Calculated properties

Mg2PtO4 in Imma, -2.25% uniaxial strain along [001], other dimensions held by DFT (LDA) => directional harmonic mean hole mass ⟨1/m<sub>h</sub>*⟩⁻¹ 1.537 m0, total energy per atom referenced to zero strain 3.683 meV/atom, tension-positive uniaxial stress -4.382 GPa
PbZnS<sub>2</sub> in P3m1, trigonal by DFT-r2SCAN (remark: doubtful) => directional harmonic mean hole mass ⟨1/m<sub>h</sub>*⟩⁻¹ 0.603 m0
MgZn3Te4 in Pmm2 by DFT-PBE => directional harmonic mean hole mass ⟨1/m<sub>h</sub>*⟩⁻¹ 0.228 m0
CdZn<sub>2</sub>Te<sub>3</sub> in P3m1, trigonal by PBE+D3 => directional harmonic mean hole mass ⟨1/m<sub>h</sub>*⟩⁻¹ 0.180 m0
titanium orthosilicate in Cmmm, orthorhombic by DFT-r2SCAN => directional harmonic mean hole mass ⟨1/m<sub>h</sub>*⟩⁻¹ 1.865 m0
SiO2 in P6222, +2.4% biaxial strain in the (0001) plane, other dimensions held by DFT (LDA) (remark: doubtful) => directional harmonic mean hole mass ⟨1/m<sub>h</sub>*⟩⁻¹ 2.872 m0
ordered MnS<sub>0.5</sub>Te<sub>0.5</sub> in Pm, monoclinic, uniaxially strained by +1.5% along [100], zero transverse strain by DFT-PBEsol (remark: doubtful: the gap is so narrow that the bands may be inverted) => directional harmonic mean hole mass ⟨1/m<sub>h</sub>*⟩⁻¹ 0.531 m0
HfSi<sub>5</sub>C<sub>6</sub> in P3m1, trigonal by DFT-PBEsol => directional harmonic mean hole mass ⟨1/m<sub>h</sub>*⟩⁻¹ 0.775 m0
wurtz-stannite AgCd<sub>2</sub>GaS<sub>4</sub> by DFT-PBEsol => directional harmonic mean hole mass ⟨1/m<sub>h</sub>*⟩⁻¹ 0.371 m0
arsenic(III) telluride, nanosheet, biaxially strained in plane by +2.4% by WC => directional harmonic mean hole mass ⟨1/m<sub>h</sub>*⟩⁻¹ 0.371 m0
ordered W<sub>0.5</sub>Mo<sub>0.5</sub>S<sub>1.25</sub>Se<sub>0.75</sub> in Cm, monoclinic, under +4.5% shear between [001] and [010] by PBE+D3(BJ) => directional harmonic mean hole mass ⟨1/m<sub>h</sub>*⟩⁻¹ 0.763 m0, total energy per atom referenced to zero strain 10.01 meV/atom, tangential stress 3.879 GPa
ordered Ge<sub>2.5</sub>Sn<sub>0.5</sub>N<sub>4</sub> in Pm, monoclinic by vdW-DF-C09 (remark: doubtful) => directional harmonic mean hole mass ⟨1/m<sub>h</sub>*⟩⁻¹ 1.827 m0
SnSi<sub>3</sub>CGe<sub>3</sub> in Cm, monoclinic by GLLB-SC => directional harmonic mean hole mass ⟨1/m<sub>h</sub>*⟩⁻¹ 0.184 m0
rutile-type nickel difluoride, (001) biaxial strain, ε = +1.6% by PBEsol+U (remark: doubtful) => directional harmonic mean hole mass ⟨1/m<sub>h</sub>*⟩⁻¹ 2.181 m0
ordered Ga<sub>0.625</sub>In<sub>0.375</sub>N in P3m1, trigonal by DFT-r2SCAN => directional harmonic mean hole mass ⟨1/m<sub>h</sub>*⟩⁻¹ 0.454 m0
W2Mo2S7Se in Pm by r2SCAN+rVV10 => directional harmonic mean hole mass ⟨1/m<sub>h</sub>*⟩⁻¹ 0.684 m0
NaSbOSe in R3m, rhombohedral by r2SCAN+D4 => directional harmonic mean hole mass ⟨1/m<sub>h</sub>*⟩⁻¹ 1.111 m0
Ag<sub>2</sub>PbAsI in P3m1, trigonal by AM05 => directional harmonic mean hole mass ⟨1/m<sub>h</sub>*⟩⁻¹ 0.249 m0
Cs<sub>2</sub>HfS<sub>3</sub> in P2<sub>1</sub>/m, monoclinic, -0.75% [001] uniaxial strain by DFT-PBEsol (remark: doubtful) => directional harmonic mean hole mass ⟨1/m<sub>h</sub>*⟩⁻¹ 0.805 m0
ScInAl<sub>2</sub>O<sub>6</sub> in R3, rhombohedral by TPSS => directional harmonic mean hole mass ⟨1/m<sub>h</sub>*⟩⁻¹ 1.971 m0
SnHfO<sub>3</sub> in Pm-3m, cubic by TPSS => directional harmonic mean hole mass ⟨1/m<sub>h</sub>*⟩⁻¹ 0.385 m0
Cd<sub>7</sub>S<sub>5</sub>Se<sub>2</sub> in I-4m2, tetragonal by DFT-PBEsol => directional harmonic mean hole mass ⟨1/m<sub>h</sub>*⟩⁻¹ 0.249 m0
ordered GaSe<sub>0.875</sub>S<sub>0.125</sub> in P3m1, trigonal, (0001) biaxial strain, ε = -2.4% by PBE+D3 => directional harmonic mean hole mass ⟨1/m<sub>h</sub>*⟩⁻¹ 0.301 m0
ordered Mg<sub>0.75</sub>Zn<sub>0.25</sub>S in C2/m, monoclinic, (010) biaxial strain, ε = -2.4% by LAK => directional harmonic mean hole mass ⟨1/m<sub>h</sub>*⟩⁻¹ 0.688 m0